Calculated properties

According to HSE06 hybrid DFT, As on Ga's site with added H near the interface of Al2O3 on cation-terminated In0.5Ga0.5As(001) (9.3 Å deep in In0.5Ga0.5As, measured from interface 2, its cation-terminated (001) bottom face adjoining Al2O3) (remark: one site in one model; one charge is only metastable; the passivant doesn't stay bonded at the defect; this method missed its lab check) has a +1/0 CTL relative to the In0.5Ga0.5As VBM of 0.71 eV and a +1/-1 CTL relative to the In0.5Ga0.5As VBM of 0.68 eV.